Calculated properties

* bare TiN(100), reaction [C5H9O2]* + Mo(CO)6 → [C5H9O2]Mo(CO)5* + CO at a full inhibitor layer of pivalic acid (bound by tBuCOOH → C5H9O2* + ½ H2; 3.9 per nm²), 1.78 nm² cell, gas at 10 Pa: transition-state theory on r2SCAN+rVV10 (remark: not checked against measurements; from a constrained structure, not a true saddle; its electronic state is in doubt; the final products' energy is unknown; the reference layer relaxed to a lower form; with estimated vibrations) log10(net TOF / s⁻¹) at 150 °C, without competing reactions -61.9, log10(net TOF / s⁻¹) at 250 °C, without competing reactions -50.4, log10(net TOF / s⁻¹) at 350 °C, without competing reactions -42.6
* monoclinic HfO2(001) (aminated, bridging NH2: 3.8 nm⁻², bridging OH: 3.8 nm⁻²), reaction [C6H5N]H* + HfCl4 → [C6H5N]HfCl3* + HCl at a full inhibitor layer of aniline (bound by aniline + NH2* → C6H6N* + NH3; 3.8 per nm²), less one molecule per cell,, 1.06 nm² surface unit cell, gas-phase pressure of 10 Pa: transition-state theory on r2SCAN+rVV10 (remark: not checked against measurements; from a constrained structure, not a true saddle; the slab has a lower form; the true top may be higher; with estimated vibrations) log10(net TOF / s⁻¹) at 150 °C, without competing reactions -3.3, log10(net TOF / s⁻¹) at 250 °C, without competing reactions -0.2, log10(net TOF / s⁻¹) at 350 °C, without competing reactions 2.0